Compound	Symmetry	Case	Functional	Remark	Result
ZrTiIr4Cu2	P4/mmm, No. 123	superlattice with a 1 + 1 repeat	r²SCAN	-	calculated band gap 0.00 eV
YSe2	Immm	-	r²SCAN	doubtful: the cell's symmetry or starting geometry may have kept it from a lower structure	reflectance at 589 nm 13.13 %; refractive index at 589 nm 2.026; extinction coefficient at 589 nm 0.416